- ordered Ta0.5Nb2.5Ir (I4/mmm): HSE06 minimum optical phonon frequency ω_min at the Γ point (imaginary modes negative) 36.19 1/cm